Calculated properties

crystal  system  theory  remark  energy of the molecule beside the bond before it reacts (relative to the free gas and the empty glass) [eV]
porous organosilicate glass (SiCOH) with two methyl groups to three Si (modelled as Si27C18O45H54)  reaction Si-CH3 + H2 → Si-H + CH4 of one molecule with one Si-CH3 bond, at one 1.83 Å bond picked for a low product, with the attacked Si bonded to 3 O and 1 C, and the leaving C to 3 H and 1 Si at angles of 110°, 110° and 111° to the bond  r2SCAN+rVV10  not checked against measurements; the glass is a bond-switching model  0.28